compound & case & theory & remark & result \\
\hline
unsupported 5-cation-layer Hf0.5Zr0.5O2 (011) slab cleaved from the antipolar Pbca phase & orientation given in the axes of a 10.0 × 5.2 × 5.1 Å cell, Hf planes alternating with Zr planes, both faces clean & PBEsol on r2SCAN+rVV10 geometries & not checked against measurements; it may have no barrier to the lower form; only metastable & surface formation energy (mean of both faces) 1.7 J/m2; ΔE vs. bulk monoclinic (P21/c) 825.3 meV per cation; absolute vacuum-level difference between the two surfaces 0.53 eV \\
a free-standing (100) film of 6 cation layers cut from polar orthorhombic (Pca21) HfO2 & polar axis c, with 1 × (O added as a peroxide) on each face per 25 Å² cell & r2SCAN on r2SCAN+rVV10 geometries & not checked against measurements & surface formation energy (mean of both faces, relative to the crystal and free O2 at 0 K) 1.8 J/m2; energy measured from the monoclinic (P21/c) bulk and a reservoir of free O2 at 0 K 523.4 meV per cation; E_rel of the parent crystal (reference: bulk monoclinic P21/c) 61.7 meV per cation; reaction energy per O added to the bare film as a peroxide from O2 (negative if favourable) 0.087 eV; absolute vacuum-level difference between the two surfaces 0.00 eV \\
M-phase (P21/c) ZrO2 (-111) film with 5 layers of metal ions and vacuum on both sides & H2O coverage of 4 per 44 Å² on each side & r2SCAN+rVV10 & this method missed its lab check & surface formation energy (mean of both faces, relative to the crystal and free H2O at 0 K) -0.4 J/m2; mean H2O uptake energy per molecule, relative to the adsorbate-free film (negative if downhill) -1.216 eV \\
free-standing α-Al2O3 in the corundum structure (R-3c, (10-10) slab, thickness = 12 cation layers) & Miller indices referred to a 4.8 × 4.8 × 13.0 Å cell, 3 NH3 adsorbed per 62 Å² surface cell on each side & PBEsol on r2SCAN+rVV10 geometries & not checked against measurements & surface formation energy (mean of both faces, relative to the crystal and free NH3 at 0 K) 1.1 J/m2; energy with respect to the bulk α phase (corundum, R-3c) and gas-phase NH3 at 0 K 171.4 meV per cation; mean NH3 uptake energy per molecule, relative to the adsorbate-free film (negative if downhill) -1.569 eV \\